Within r2SCAN, Mg on Hf's site in monoclinic HfO2 in P21/c (charge 0, atom: Hf with 6 O at 2.04 to 2.20 Å, 3.7 Å from the defect) is found to have a ground-state partial charge on hafnium from Bader analysis of 2.61 e and a shift in the QTAIM atomic charge of Hf from its value in the defect-free crystal of -0.04 e.
Within r2SCAN, C on O's site in HfZrO4 in Pc (polar orthorhombic phase, Hf and Zr in alternate (001) planes, charge -2, on the O site with 2 Hf at 2.12 to 2.24 Å and 2 Zr at 2.15 to 2.26 Å, atom: Hf with 6 O at 2.07 to 2.27 Å and 1 C at 2.09 Å, 2.1 Å from the defect) is found to have a ground-state partial charge on hafnium from Bader analysis of 2.51 e and a shift in the QTAIM atomic charge of Hf from its value in the defect-free crystal of -0.15 e.
Within r2SCAN on r2SCAN+rVV10 geometries, a Hf atom (in C9H24HfN3; bonded to 3 N, and to 2 N of the surface) of the adsorbed product of the step N-H* + Hf(NEtMe)4 → N-Hf(NEtMe)3* + HNEtMe on (0001) surface of β-Si₃N₄ with NH₂ and NH coverages of 6.0 and 6.0 nm⁻² (coverage 0.67 × 10¹⁴ cm⁻²) (remark: the product may have lower forms) is found to have an initial-state Bader charge of Hf (no core hole) of 2.40 e, a final-state partial charge on Hf from Bader analysis, including the charge of the core hole of 2.39 e and an increase in the adsorbate's Bader electron population with the core hole (an overestimate of the charge transfer) of 0.33.
A Hf atom (bonded to 3 N and 5 C) of intact adsorbed HfCp(NMe2)3 on bare Ru(0001) surface (coverage 0.99 × 10¹⁴ cm⁻²) was studied in r2SCAN on r2SCAN+rVV10 geometries, where its initial-state Bader charge of Hf (no core hole) equals 2.14 e, its final-state partial charge on Hf from Bader analysis, including the charge of the core hole equals 1.85 e and its increase in the adsorbate's Bader electron population with the core hole (an overestimate of the charge transfer) equals 1.04.
Within r2SCAN, a Hf atom (bonded to 1 H at 1.95 Å and 5 O at 2.04 to 2.17 Å; bonded to the added H; 3.0 Å into the orthorhombic Hf0.5Zr0.5O2 from the electrode's outer plane that the polarization points towards) at interstitial H (2.5 Å into the orthorhombic Hf0.5Zr0.5O2 from the electrode's outer plane that the polarization points towards) in a stack of TiN(111)/o-Hf₀.₅Zr₀.₅O₂/TiN(111) capacitor with 5.6 excess O atoms/nm² (remark: one small model of the interface; the oxide has a head-to-head domain wall) is found to have a ground-state atoms-in-molecules (AIM) charge on Hf of 2.42 e and an electron accumulation on the atom upon its core ionization, counted over bands within approx. 1 eV of the Fermi level of 0.45.
A Hf atom (in Cl3Hf; bonded to 3 Cl, and to 2 F and O of the surface) of reacted HfCl4 (split into Cl3Hf (on F, O and Zn) and Cl (on Zn)) on fluorinated wurtzite ZnO(10-10), with 11.9 F per nm² (coverage 0.75 × 10¹⁴ cm⁻²) was studied in r2SCAN on r2SCAN+rVV10 geometries (remark: the surface is metastable, as it has a lower form; other products may be lower), where its initial-state Bader charge of Hf (no core hole) equals 2.57 e.
A Hf atom (in C6H17HfN2O2; bonded to 2 N and 2 O, and to 2 O of the surface) of the adsorbed product of the step O-Hf(NEtMe)3* + H2O2 → O-Hf(NEtMe)2(OOH)* + HNEtMe (earlier: Hf(NEtMe)4 binds at O-H and loses NEtMe as HNEtMe) on α-cristobalite SiO2(101) with 4.9 single silanols per nm² (coverage 0.61 per nm²) was studied in r2SCAN on r2SCAN+rVV10 geometries (remark: the product may have lower forms), where its initial-state Bader charge of Hf (no core hole) equals 2.49 e, its final-state partial charge on Hf from Bader analysis, including the charge of the core hole equals 2.55 e and its increase in the adsorbate's Bader electron population with the core hole (an overestimate of the charge transfer) equals 0.23.
Hf migration by the vacancy mechanism in CuAl2 in I4/mcm (on Al's site, paired with a vacancy of Al) was studied in r2SCAN, where its QB(Hf, TS) from Bader charge analysis equals 1.27 e, its local magnetic moment on Hf in the transition state equals 0.0 μB, its relaxation volume ΔV_rel at the transition state equals -0.1 Å³, its d_min(Hf-Cu) at the TS equals 2.54 angstrom and its d_min(Hf-Al) at the TS equals 2.84 angstrom.
A Hf atom (bonded to 4 O) of gaseous tetramethoxohafnium (Hf(OMe)4) (free molecule) was studied in r2SCAN on r2SCAN+rVV10 geometries, where its initial-state Bader charge of Hf (no core hole) equals 2.57 e and its final-state partial charge on Hf from Bader analysis, including the charge of the core hole equals 2.72 e.
A Hf atom (bonded to 5 O at 2.00 to 2.46 Å and 1 Mo at 3.46 Å; 2.5 Å into the monoclinic HfO2(010) from the electrode's outer plane) in a stack of monoclinic HfO2(010) between Mo(110) electrodes was studied in r2SCAN (remark: one small model of the interface), where its ground-state atoms-in-molecules (AIM) charge on Hf equals 2.35 e and its electron accumulation on the atom upon its core ionization, counted over bands within approx. 1 eV of the Fermi level equals 0.47.
Within r2SCAN on r2SCAN+rVV10 geometries, a Hf atom (in C12H30HfN3; bonded to 3 N, and to 3 O of the surface) of the adsorbed product of the step O-H* + Hf(NEt2)4 → O-Hf(NEt2)3* + HNEt2 on hydroxyl-covered (0001) face of alpha-Al₂O₃ bearing 15.3 bridged OH groups per square nanometre (coverage 0.73 × 10¹⁴ cm⁻²) (remark: the product may have lower forms) is found to have an initial-state Bader charge of Hf (no core hole) of 2.52 e, a final-state partial charge on Hf from Bader analysis, including the charge of the core hole of 2.55 e and an increase in the adsorbate's Bader electron population with the core hole (an overestimate of the charge transfer) of 0.28.
Within r2SCAN on r2SCAN+rVV10 geometries, a Hf atom (in C6H18HfN3; bonded to 3 N, and to 3 O of the surface) of the adsorbed product of the step Hf(NMe2)4 → Hf(NMe2)3* + NMe2* on clean (101) face of TiO₂ in the anatase structure (coverage 0.86 × 10¹⁴ cm⁻²) (remark: the product may have lower forms) is found to have an initial-state Bader charge of Hf (no core hole) of 2.52 e, a final-state partial charge on Hf from Bader analysis, including the charge of the core hole of 2.56 e and an increase in the adsorbate's Bader electron population with the core hole (an overestimate of the charge transfer) of 0.44.
Within r2SCAN, a Hf atom (bonded to 5 O at 2.03 to 2.35 Å and 1 Al at 3.03 Å; bonded to the added O; 2.6 Å into the monoclinic HfO2(001) from the electrode's outer plane) at interstitial O (2.1 Å into the monoclinic HfO2(001) from the electrode's outer plane) in a stack of Ti₃AlC(001)/monoclinic HfO₂(001)/Ti₃AlC(001) (remark: one small model of the interface; includes a wider rearrangement of the stack; the stack's own moments are left out) is found to have a ground-state atoms-in-molecules (AIM) charge on Hf of 2.35 e and an electron accumulation on the atom upon its core ionization, counted over bands within approx. 1 eV of the Fermi level of 0.58.
A Hf atom (in C6H18HfN3; bonded to 3 N, and to O of the surface) of the adsorbed product of the step O-H* + Hf(NMe2)4 → O-Hf(NMe2)3* + HNMe2 on (OH + H)/Si₀.₅Ge₀.₅(100) (Si–OH and Ge–H on each dimer, alternate sides of the row) (coverage 0.82 × 10¹⁴ cm⁻²) was studied in r2SCAN on r2SCAN+rVV10 geometries (remark: one random arrangement of the alloy; the product may have lower forms), where its initial-state Bader charge of Hf (no core hole) equals 2.37 e, its final-state partial charge on Hf from Bader analysis, including the charge of the core hole equals 2.39 e and its increase in the adsorbate's Bader electron population with the core hole (an overestimate of the charge transfer) equals 0.22.
Within r2SCAN on r2SCAN+rVV10 geometries, a Hf atom (bonded to 4 Cl, and to 3 O of the surface) of intact adsorbed HfCl4 on AlN(0001), with OH on three in four of the top Al atoms and H2O on the rest (coverage 1.00 per nm²) (remark: the slab has an unscreened polarization field; the surface is metastable, as it has a lower form; at best metastable, as a reacted form is lower; a bond of the surface opens) is found to have an initial-state Bader charge of Hf (no core hole) of 2.54 e, a final-state partial charge on Hf from Bader analysis, including the charge of the core hole of 2.57 e and an increase in the adsorbate's Bader electron population with the core hole (an overestimate of the charge transfer) of 0.32.
Hf adatom on a free-standing 1H-NbS₂ monolayer containing a single top-layer S vacancy (deposited from above, final relaxed position) was studied in rev-vdW-DF2, where its Bader charge on the Hf atom equals 1.13 e, its Hf magnetic moment (Hirshfeld) equals 0.00 μB, its total magnetic moment equals 0 μB, its shortest Hf–S distance d_min equals 2.40 angstrom and its shortest Hf–Nb distance d_min equals 2.82 angstrom.